First-principles data

Sodium at the copper position (Na_Cu) in 2H-copper(I) aluminate (25% Na substitution) was studied in PBEsol+DMFT, where its largest lasting moment of a d shell in the paramagnet equals 0.000 μB and its largest instantaneous moment of a d shell equals 0.365 μB. Within rev-vdW-DF2, SnV2S6 [C2/m] is found to have a net magnetic moment of 0.09 μB/atom. Within GGA-PBEsol, TaNb3O8F4 [Pmm2] (remark: doubtful) is found to have a hole mass (harmonic mean over directions) of 1.389 m_e. Within GGA-PBEsol, the neutral arsenic vacancy (V_As) in Sr5BiAs2 [I4/mcm] (32-atom cell, chemical potentials of the pure elements) is found to have a formation energy of 3.35 eV.